First-principles data

1. vacant C site near the SiO2/4H-SiC interface, SiO2 on both polar faces, C-terminated (000-1) 4H-SiC/SiO2 interface 2, site 3.1 Å from it on the 4H-SiC side, bonded to 4 Si: TASK (remark: one site in one model; the same calculation in HSE06 missed its lab check) transition level above valence band of 4H-SiC (+2/+1) 0.98 eV, transition level above valence band of 4H-SiC (-1/-2) 2.53 eV